DFT results

C on Al's site next to Cl on O's site in alpha-Al2O3 in R-3c (charge +1, C1 symmetry, local vibrational mode: the highest of 3, mainly a stretch of O-C) was studied in r2SCAN (remark: its lab check passed, but had no case like this), where its harmonic vibrational wavenumber equals 1163 cm-1, its harmonic frequency with ¹³C substituted for ¹²C at the defect C atom equals 1133 cm-1 and its harmonic LVM frequency with one ¹⁶O located 1.36 Å from the defect C replaced by ¹⁸O equals 1147 cm-1.